Simulation summary

r2SCAN meta-GGA gives Sc2NbB5 [Pmma] a formation energy per atom of -0.9 eV atom⁻¹.